First-principles data

| Compound | Symmetry | Case | Functional | Remark | EA [eV] |
|---|---|---|---|---|---|
| Ag$_{2}$TeI$_{4}$ | #87 | (100) surface plane, 16.0 Å thick film | DFT-PBEsol | - | 4.98 |
| Fr$_{2}$Na$_{3}$I$_{5}$ | #12 | (010) surface plane, 9.9 Å thick film | DFT-PBEsol | - | 2.20 |
| MnC2O6 | R-3 | sheet, 1 layer | rVV10 | - | 6.23 |
| Sc$_{2}$Se$_{3}$ | #70 | (010) surface plane, 8.0 Å thick film | DFT-r2SCAN | - | 4.31 |
| Cu$_{2}$FeAlO$_{4}$ | #164 | (11$\bar{2}$0) surface plane, 4.2 Å thick film | DFT-HSE06 | doubtful: the result may owe much to the strain of another method's geometry | 4.18 |
| BaMgAsF | - | (100)-cut slab, ≈11-Å-thick layer with the outermost As substituted by Sb, indices in the ordered crystal's lattice basis | HISS | - | 2.51 |
| SrMgGe | #62 | (001) surface plane, 12.7 Å thick film | HISS | - | 2.04 |
| InGeTe$_{3}$ | #162 | 2D sheet, 1-layer-thick film | r2SCAN+D3(BJ) | - | 4.23 |
| Cu$_{2}$TeSe$_{3}$ | #9 | (010) surface plane, 11.4 Å thick film | DFT-r2SCAN | - | 4.55 |
| AgBiOSe | #129 | (101) surface plane, 11.0 Å thick film | r2SCAN+D3(BJ)-ATM | - | 4.51 |
| okayamalite (Ca$_{2}$B$_{2}$SiO$_{7}$) | - | (100) surface plane, 10.6 Å thick film | DFT (LDA) | - | 1.56 |
| TlZnCl$_{3}$ | #12 | (001) surface plane, 9.7 Å thick film | DFT-HSE06 | - | 2.54 |
| Cs$_{2}$AgVS$_{4}$ | #70 | (010) surface plane, 7.0 Å thick film | HISS | - | 2.47 |
| HfZrTi$_{2}$Se$_{8}$ | - | 2D sheet | rev-vdW-DF2 | - | 5.45 |
| SnB$_{2}$O$_{3}$F$_{2}$ | #157 | 2D sheet, 2 monolayers | DFT-HSE06 | doubtful | 11.31 |
| Ag2GeS2Se | Cmc21 | (100) surface, 5.9 Å film | DFT-HSE06 | - | 3.82 |